crystal; case; functional; remark; log10 of the rate constant of crossing the barrier in s⁻¹ (from the adsorbed state, 300 °C); log10 of the rate constant of crossing the barrier in s⁻¹ (from the adsorbed state, 400 °C)
α-cristobalite SiO₂(101) terminated by 4.9 non-geminal single silanol groups per nm²; "reaction O-V(C5H5)* + H2O → O-V(OH)* + CpH (co-reactant's ligand exchange; following O-H* + VCp2 → O-V(C5H5)* + CpH; the grafted V is bonded to one O and one OH of the surface), surface cell area 1.63 nm²"; transition-state theory on rev-vdW-DF2//r2SCAN+rVV10; "r2SCAN+rVV10 missed its lab check on barriers; a lower path may exist; the products lie above the transition state"; 4.5; 5.6